* one S-for-Si substitution 4.2 Å deep in TaSi2(10-12) with Si termination: BEEF-vdW on rescaled rev-vdW-DF2 geometries (remark: the same calculation in rev-vdW-DF2 missed its lab check on pure metals) S_Si defect formation energy with chemical potentials from gas-phase H2S minus H2 for S and the elemental solid for Si 0.91 eV
* In in place of one Ru atom 4.6 Å below the Ru(10-10) surface: RPBE on rescaled rev-vdW-DF2 geometries (remark: the same calculation in rev-vdW-DF2 missed its lab check on pure metals) ΔE for host + InH3(g) → host with In in place of one Ru + 3/2 H2(g) + Ru(s) -0.56 eV
* N-terminated (10-11) surface of epsilon-phase TaN containing one Ge-on-Ta point defect at a depth of 0.6 Å, structural relaxation displaces germanium from the site: BEEF-vdW on rescaled rev-vdW-DF2 geometries (remark: the same calculation in rev-vdW-DF2 missed its lab check on pure metals) Ge_Ta defect formation energy with chemical potentials from solid Ge and solid Ta 1.19 eV
* single silicon solute atom on a substitutional site 3.9 Å below the (100) surface of palladium: RPBE on rescaled rev-vdW-DF2 geometries (remark: the same calculation in rev-vdW-DF2 missed its lab check on pure metals) Si_Pd defect formation energy with chemical potentials from solid Si and solid Pd -1.87 eV
* single Ti_Ir defect on a site 2.2 Å under the stepped (211) surface of Ir: r²SCAN+rVV10 on rescaled rev-vdW-DF2 geometries (remark: the same calculation in rev-vdW-DF2 missed its lab check on pure metals) Ti_Ir defect formation energy with chemical potentials from solid Ti and solid Ir -3.25 eV, energy change on moving the impurity to this site from an equivalent site 4.6 Å below the surface -0.55 eV
* Ru substituting for one Si atom at a depth of 0.3 Å in Ni/Si-terminated NiSi(111), cell edges b₀ < a₀ < c₀, Ru sits off the site in the optimized structure: RPBE on rescaled rev-vdW-DF2 geometries (remark: the same calculation in rev-vdW-DF2 missed its lab check on pure metals; a host atom moved far off its site) Ru_Si defect formation energy with chemical potentials from solid Ru and solid Si 1.20 eV, energy change on moving the impurity to this site from an equivalent site 4.9 Å below the surface -1.05 eV
* CsCl-type RuSi(110) slab with one F-for-Ru substitution 2.2 Å below its Ru/Si-terminated surface, structural relaxation displaces fluorine from the site: rev-vdW-DF2 (remark: this method missed its lab check on pure metals; metastable, as the impurity lies over 1 eV lower away from the site) E_sub (F from HF(g) − ½H2(g), Ru to Ru(s)) 3.38 eV, energy change on moving the impurity to this site from an equivalent site 4.2 Å below the surface -0.56 eV
* O_Mo in MoSi2(112) (tetragonal, Si-terminated, site depth 5.0 Å), structural relaxation displaces oxygen from the site: RPBE on rescaled rev-vdW-DF2 geometries (remark: the same calculation in rev-vdW-DF2 missed its lab check on pure metals) O_Mo defect formation energy with chemical potentials from gas-phase H2O minus H2 for O and the elemental solid for Mo 4.18 eV
* Ta in place of one Cu atom 3.7 Å below the Cu(110) surface: BEEF-vdW on rescaled rev-vdW-DF2 geometries (remark: the same calculation in rev-vdW-DF2 missed its lab check on pure metals) Ta_Cu defect formation energy with chemical potentials from solid Ta and solid Cu 1.27 eV
* Zn placed in a single Ti vacancy 1.3 Å below the γ-TiAl(110) surface with Al termination, 4-atom cell indexing: r²SCAN+rVV10 on rescaled rev-vdW-DF2 geometries (remark: the same calculation in rev-vdW-DF2 missed its lab check on pure metals; the slab may have a lower magnetic state) Zn_Ti defect formation energy with chemical potentials from solid Zn and solid Ti 0.44 eV, energy change on moving the impurity to this site from an equivalent site 4.2 Å below the surface 0.02 eV
* one Ge atom in Rh(110) (substitutional site, top surface layer): rev-vdW-DF2 (remark: this method missed its lab check on pure metals) Ge_Rh defect formation energy with chemical potentials from solid Ge and solid Rh -2.10 eV, energy change on moving the impurity to this site from an equivalent site 5.2 Å below the surface -1.38 eV
* single In_Mo defect on a site 2.3 Å under the stepped (321) surface of Mo: r²SCAN+rVV10 on rescaled rev-vdW-DF2 geometries (remark: the same calculation in rev-vdW-DF2 missed its lab check on pure metals) ΔE for host + InH3(g) → host with In in place of one Mo + 3/2 H2(g) + Mo(s) -0.90 eV, energy change on moving the impurity to this site from an equivalent site 4.0 Å below the surface 0.26 eV
* single gallium solute atom on a substitutional site 2.2 Å below the (110) surface of niobium: RPBE on rescaled rev-vdW-DF2 geometries (remark: the same calculation in rev-vdW-DF2 missed its lab check on pure metals) ΔE for host + GaH3(g) → host with Ga in place of one Nb + 3/2 H2(g) + Nb(s) -1.47 eV, energy change on moving the impurity to this site from an equivalent site 4.6 Å below the surface 0.36 eV
* Ta filling a single Ni vacancy 4.4 Å beneath the δ-Ni2Si(100) surface with Ni termination, indexed with b < a < c: RPBE on rescaled rev-vdW-DF2 geometries (remark: the same calculation in rev-vdW-DF2 missed its lab check on pure metals; the clean slab may be magnetic; run without spin, though it may be magnetic) Ta-for-Ni substitutional energy E_subst (reference states: pure solid Ta, pure ferromagnetic solid Ni) 0.91 eV
* single Cl_Si defect 4.4 Å beneath the Si-terminated (111) surface of C54-TiSi2, indices refer to a cell with a < b < c: rev-vdW-DF2 (remark: this method missed its lab check on pure metals; the clean surface is partly reconstructed) E_sub (Cl from HCl(g) − ½H2(g), Si to Si(s)) 1.92 eV
* phosphorus substituting for a single rhodium atom 0.5 Å beneath the silicon-terminated (011) surface of RhSi in the MnP structure, cell edges b₀ < a₀ < c₀, P sits off the site in the optimized structure: RPBE on rescaled rev-vdW-DF2 geometries (remark: the same calculation in rev-vdW-DF2 missed its lab check on pure metals) ΔE for host + PH3(g) → host with P in place of one Rh + 3/2 H2(g) + Rh(s) 1.73 eV
* Sb_W in WSi2(112) (tetragonal, Si-terminated, site depth 3.1 Å): r²SCAN+rVV10 on rescaled rev-vdW-DF2 geometries (remark: the same calculation in rev-vdW-DF2 missed its lab check on pure metals; metastable, as a structure with a displaced host atom lies over 1 eV lower) ΔE for host + SbH3(g) → host with Sb in place of one W + 3/2 H2(g) + W(s) 3.30 eV, energy change on moving the impurity to this site from an equivalent site 5.1 Å below the surface -1.05 eV
* Pt substituting for one Ru atom at a depth of 4.3 Å in Al-terminated RuAl(100): RPBE on rescaled rev-vdW-DF2 geometries (remark: the same calculation in rev-vdW-DF2 missed its lab check on pure metals) Pt_Ru defect formation energy with chemical potentials from solid Pt and solid Ru -1.33 eV
* As in place of one Co atom 3.8 Å below the Si-terminated CoSi2(111) surface: r²SCAN+rVV10 on rescaled rev-vdW-DF2 geometries (remark: the same calculation in rev-vdW-DF2 missed its lab check on pure metals; the thin clean slab is slightly more stable with its upper planes slid) substitutional formation energy E_f (μ_As from gaseous AsH3 minus 3/2 H2, μ_Co from ferromagnetic solid Co) 1.45 eV
* Si substituting for one Co atom at a depth of 4.1 Å in Al/Co-terminated CoAl(110): r²SCAN+rVV10 on rescaled rev-vdW-DF2 geometries (remark: the same calculation in rev-vdW-DF2 missed its lab check on pure metals; the slab may have a lower magnetic state) Si-for-Co substitutional energy E_subst (reference states: pure solid Si, pure ferromagnetic solid Co) 2.23 eV
* Ag substituting for one Sc atom at a depth of 2.6 Å in Al/Sc-terminated Al3Sc(111): BEEF-vdW on rescaled rev-vdW-DF2 geometries (remark: the same calculation in rev-vdW-DF2 missed its lab check on pure metals) Ag_Sc defect formation energy with chemical potentials from solid Ag and solid Sc 2.12 eV, energy change on moving the impurity to this site from an equivalent site 4.9 Å below the surface -0.62 eV
* Na on Ti's site in amorphous TiN, mean over sites: PBEsol on r²SCAN geometries (remark: not checked against measurements; a learned potential made the glass) ΔE_sub, reference: bulk Na, bulk Ti 2.78 eV
* one Cl atom in Ta(110) (substitutional site, top surface layer), structural relaxation displaces chlorine from the site: BEEF-vdW on rescaled rev-vdW-DF2 geometries (remark: the same calculation in rev-vdW-DF2 missed its lab check on pure metals) E_sub (Cl from HCl(g) − ½H2(g), Ta to Ta(s)) -1.08 eV, energy change on moving the impurity to this site from an equivalent site 4.6 Å below the surface -3.73 eV
* Ru in place of one Nb atom 3.3 Å below the Si-terminated NbSi2(10-12) surface: r²SCAN+rVV10 on rescaled rev-vdW-DF2 geometries (remark: the same calculation in rev-vdW-DF2 missed its lab check on pure metals) Ru_Nb defect formation energy with chemical potentials from solid Ru and solid Nb 0.52 eV, energy change on moving the impurity to this site from an equivalent site 4.1 Å below the surface -0.26 eV